[RPBE//rev-vdW-DF2] reaction 1/2 [RhCl3]2(g) + 3/2 SiH4(g) → Rh(s) + 3/2 SiCl2(g) + 3 H2(g) (remark: this method missed its lab check, putting depositions too far uphill): reaction energy (electronic) = -1.72 eV, Gibbs reaction energy at 200 °C, all gases at 1 bar each = -3.35 eV, Gibbs reaction energy at 300 °C, all gases at 1 bar each = -3.65 eV, Gibbs reaction energy at 400 °C, all gases at 1 bar each = -3.96 eV
[r2SCAN+rVV10//rev-vdW-DF2] reaction Ru(CH3)Cp(CO)2(g) + 16 O3(g) → Ru(s) + 6 CO2(g) + 2 CO(g) + 16 O2(g) + 4 H2O(g) (remark: this method missed its lab check, putting depositions too far uphill): reaction energy (electronic) = -60.33 eV, Gibbs reaction energy at 200 °C, all gases at 1 bar each = -67.65 eV, Gibbs reaction energy at 300 °C, all gases at 1 bar each = -69.22 eV, Gibbs reaction energy at 400 °C, all gases at 1 bar each = -70.75 eV
[RPBE//rev-vdW-DF2] the reaction MoOCl4(g) + 4 Zn(C2H5)2(g) → Mo(s) + 4 Zn(C2H5)Cl(g) + 7/2 C2H4(g) + CO(g) + 3 H2(g) (remark: this method missed its lab check, putting depositions too far uphill): reaction energy (electronic) = 1.38 eV, Gibbs reaction energy at 200 °C, all gases at 1 bar each = -3.64 eV, Gibbs reaction energy at 300 °C, all gases at 1 bar each = -4.52 eV, Gibbs reaction energy at 400 °C, all gases at 1 bar each = -5.40 eV
[rev-vdW-DF2] the reaction Ir(EtCp)(CO)2(g) + 1/2 H2O2(g) → Ir(s) + cyclo[C(CHCH3)CHCHCHCH](g) + 2 CO(g) + H2O(g) (remark: this method missed its lab check, putting depositions too far uphill): reaction energy (electronic) = 0.65 eV, Gibbs reaction energy at 200 °C, all gases at 1 bar each = -1.34 eV, Gibbs reaction energy at 300 °C, all gases at 1 bar each = -1.72 eV, Gibbs reaction energy at 400 °C, all gases at 1 bar each = -2.09 eV